DFT results

- rock-salt gallium(II) telluride, +1.5% uniaxial strain along [001]: OFR2 density of states within about 0.2 eV of the Fermi level 0.401 states/eV per atom, mean Fermi velocity 11.11 10⁵ m/s, energy relative to the unstrained cell 0.666 meV/atom, uniaxial stress, positive in tension 1.129 GPa
- Co₄MoPt (space group F-43m): r2SCAN (remark: doubtful) density of states within about 0.2 eV of the Fermi level 1.173 states/eV per atom, spin polarisation near the Fermi level -52.22 %, largest spin moment on one atom 1.888 μB, orbital moment of the most magnetic element 0.063 μB
- CuFePt₆ (space group P4/mmm): BLYP density of states within about 0.2 eV of the Fermi level 0.989 states/eV per atom, spin polarisation near the Fermi level -10.53 %, largest spin moment on one atom 3.331 μB
- Mn2CoS2O4 (space group Cm), -1.6% uniaxial strain along [010]: rev-vdW-DF2 density of states within about 0.2 eV of the Fermi level 0.371 states/eV per atom, spin polarisation near the Fermi level 70.53 %, largest spin moment on one atom 2.741 μB
- F₆HfNb (space group Fm-3m), -1% biaxial strain in the (111) plane: r2SCAN-L density of states within about 0.2 eV of the Fermi level 1.389 states/eV per atom
- IrLiO₆Sn₂ (space group R3), on the lattice of LiIrPb2O6: AM05 density of states within about 0.2 eV of the Fermi level 0.467 states/eV per atom
- rock-salt ScSb (space group Fm-3m): MS1 density of states within about 0.2 eV of the Fermi level 0.156 states/eV per atom, mean Fermi velocity 7.164 10⁵ m/s
- Au₂Lu (space group P6/mmm), +2.4% uniaxial strain along [0001]: vdW-DF-cx density of states within about 0.2 eV of the Fermi level 0.595 states/eV per atom, mean Fermi velocity 6.116 10⁵ m/s, uniaxial stress, positive in tension 3.027 GPa
- PdCo2PtGe2 (space group P3m1): HSE12s density of states within about 0.2 eV of the Fermi level 0.435 states/eV per atom
- Se₆TaTi₂ (space group C2/m), -1.2% biaxial strain in the (001) plane: r2SCAN+SOC density of states within about 0.2 eV of the Fermi level 0.402 states/eV per atom
- CaFe₂Si₂ (space group I4/mmm), -3% uniaxial strain along [001]: PBEsol density of states within about 0.2 eV of the Fermi level 0.878 states/eV per atom, largest spin moment on one atom 0.000 μB, energy relative to the unstrained cell 2.211 meV/atom, uniaxial stress, positive in tension -0.751 GPa
- Nb₃W₂ (space group C2/m), on the lattice of V3W2: HSE06 density of states within about 0.2 eV of the Fermi level 0.436 states/eV per atom
- B₂Ce₂CuRh₅ (space group I4/mmm): PBEsol (remark: doubtful) density of states within about 0.2 eV of the Fermi level 1.664 states/eV per atom, spin polarisation near the Fermi level 43.18 %
- Ga₂Tl (space group I4/mmm): PBEsol density of states within about 0.2 eV of the Fermi level 0.424 states/eV per atom, mean Fermi velocity 12.06 10⁵ m/s, shear modulus (Hill average) 5.68 GPa, Young's modulus (Hill average) 16.37 GPa, elastic constant C11 49.48 GPa, elastic constant C12 46.60 GPa
- Ni2Cu (space group P-3m1), -1.5% biaxial strain in the (0001) plane: LDA (VWN) density of states within about 0.2 eV of the Fermi level 1.339 states/eV per atom, mean Fermi velocity 2.501 10⁵ m/s, spin polarisation near the Fermi level -63.35 %, largest spin moment on one atom 0.441 μB
- Mn2In3 (space group P4/m), on the lattice of Ti2In3: HISS density of states within about 0.2 eV of the Fermi level 0.303 states/eV per atom, spin polarisation near the Fermi level -14.65 %, largest spin moment on one atom 4.476 μB
- AuV (space group P4/mmm): r2SCAN density of states within about 0.2 eV of the Fermi level 1.233 states/eV per atom, mean Fermi velocity 3.457 10⁵ m/s
- palladium(II) selenide (space group Fm-3m): LDA (VWN) density of states within about 0.2 eV of the Fermi level 0.574 states/eV per atom, mean Fermi velocity 9.449 10⁵ m/s
- Co₄InSc₅ (space group P4/mmm): HSE03 density of states within about 0.2 eV of the Fermi level 0.329 states/eV per atom, spin polarisation near the Fermi level 1.17 %, largest spin moment on one atom 1.659 μB
- SSeW₃ (space group Cmcm): GFN1-xTB (tight binding) density of states within about 0.2 eV of the Fermi level 0.623 states/eV per atom
- CoPt₂Si₃Ti₃ (space group P3m1), +2% biaxial strain in the (0001) plane: OFR2 density of states within about 0.2 eV of the Fermi level 0.598 states/eV per atom
- Sb₃Sn (space group R-3m), -2% uniaxial strain along [11-20]: PBEsol density of states within about 0.2 eV of the Fermi level 0.367 states/eV per atom, energy relative to the unstrained cell 2.126 meV/atom, uniaxial stress, positive in tension -1.212 GPa
- AgS₂Sm (space group R-3m): PBEsol+U density of states within about 0.2 eV of the Fermi level 1.155 states/eV per atom, mean Fermi velocity 1.911 10⁵ m/s, spin polarisation near the Fermi level 53.63 %, largest spin moment on one atom 5.388 μB
- CoHf₅Ir₄ (space group P4/mmm): HSE12s (remark: not the ground state) density of states within about 0.2 eV of the Fermi level 0.485 states/eV per atom, spin polarisation near the Fermi level 4.06 %, largest spin moment on one atom 1.988 μB
- Hf₂N₄Sc₃ (space group R-3m), +0.5% uniaxial strain along [0001]: PBEsol density of states within about 0.2 eV of the Fermi level 0.320 states/eV per atom, energy relative to the unstrained cell 0.306 meV/atom, uniaxial stress, positive in tension 1.441 GPa
- GePbV (space group P3₁12): WC (remark: doubtful: the smearing may have much effect on the result) density of states within about 0.2 eV of the Fermi level 0.786 states/eV per atom, spin polarisation near the Fermi level 14.61 %, largest spin moment on one atom 0.206 μB
- NiRh (space group I4₁/amd): LDA density of states within about 0.2 eV of the Fermi level 1.643 states/eV per atom, mean Fermi velocity 2.542 10⁵ m/s
- BaCa₂CdInZn₂ (space group R3m): SG4 density of states within about 0.2 eV of the Fermi level 0.697 states/eV per atom
- LuRuZn₄ (space group F-43m): rVV10 (remark: doubtful: the average over energy may be far from the value at the Fermi level itself, and can even change the other way) density of states within about 0.2 eV of the Fermi level 0.655 states/eV per atom
- InRuScTa (space group P4mm): SCAN density of states within about 0.2 eV of the Fermi level 0.756 states/eV per atom, mean Fermi velocity 2.329 10⁵ m/s
- MgPd₂Zr (space group Cmmm), +4.5% biaxial strain in the (100) plane: HSE06 density of states within about 0.2 eV of the Fermi level 0.514 states/eV per atom
- Hf6CoGa2 (space group P-62m), at 4 GPa: PBEsol density of states within about 0.2 eV of the Fermi level 1.061 states/eV per atom